Simulation summary

Mn1 O6 Ti2 Zn1 in R3, #146 by r2SCAN+U => cell volume per atom 11 Å3/atom
Ge1 O6 Sn2 in P4_2/mnm, #136 by r²SCAN => formation energy from the elements -1.8 eV per atom
Mn5 O12 V4 in C2/c, #15 by r2SCAN+U => crystal density 4.76 g cm⁻³, energy above the convex hull of competing phases 10 meV atom⁻¹
B2 ScCu by r²SCAN => crystal density 5.32 g cm⁻³, energy above the convex hull of competing phases -36 meV atom⁻¹, cohesive energy of the solid 4.23 eV per atom, density of states at the Fermi energy 0.62 per eV per atom